Simulation summary

CaY in R3̄m by optB86b-vdW → magnetic moment 0.00 μB/atom
Ti₃PtN in R3̄c by r2SCAN+rVV10 → magnetic moment 0.00 μB/atom